Simulation summary

r2SCAN run on amorphous multicomponent oxide with In, Ga and Zn cations in a mole ratio of 2:2:1, O atom (neighbours Ga at 1.91 Å (which has 4 O), Zn at 2.02 Å (4 O), Zn at 2.05 Å (4 O), In at 2.15 Å (5 O)), no defects, quench #8 (remark: not checked against measurements; a learned potential made the glass) finished: O 1s XPS binding energy shift (initial-state approximation) referenced to the mean of all O sites in the defect-free film = 0.91 eV
transition-state theory on ωB97M-V//r2SCAN+rVV10 with a CCSD(T) cluster correction run on Cl-covered Si(001)-2×1, reaction GeH2(g) + Cl* → GeH2Cl* (insertion in a surface bond) at a surface Ge atom next to Ge, 2.36 nm² cell (remark: not checked against measurements; a barrierless path may exist) finished: log₁₀ of the rate of crossing the barrier from the gas, per free site, in s⁻¹, at p = 1 Torr and T = 400 °C = 3.0, log₁₀ of the rate of crossing the barrier from the gas, per free site, in s⁻¹, at p = 1 Torr and T = 600 °C = 2.7, log₁₀ of the rate of crossing the barrier from the gas, per free site, in s⁻¹, at p = 1 Torr and T = 800 °C = 2.6, log₁₀ of the rate of crossing the barrier from the gas, per free site, in s⁻¹, at p = 1 Torr and T = 1000 °C = 2.5, log10 of the rate constant in s⁻¹ from the adsorbed state at 400 °C = 11.5, log10 of the rate constant in s⁻¹ from the adsorbed state at 600 °C = 11.7
HSE06 run on ZnTe, Ru replacing Zn finished: emission FWHM at 300 K for electron capture in charge state 0 = 0.25 eV
r2SCAN run on zircon-type ZrSiO₄, interstitial W atom finished: Bader charge on W for defect charge state q = -2 = 0.33 e, Bader charge on W for defect charge state q = -4 = -0.14 e